* tetragonal Ni2CuSn in P4/mmm, #123: PBEsol elastic Debye temperature 376.8 K
* hexagonal Sc3Hf3MnTeSe in P-6, #174, no spin: HSE06 calculated band gap 0.00 eV